Computed values

We ran r²SCAN on CaCuGeO4·H2O in P2_1/c (at 600 K) and found that its frequency below which heat is carried in 100 nm grains (50%) is 71 cm-1 and its frequency below which heat is carried in 100 nm grains (90%) is 183 cm-1.